RbSrF3 (R-3) / r²SCAN / mass density: 3.52 g/cm^3 / energy relative to competing phases: 72 meV/atom / cohesive energy: 4.66 eV/atom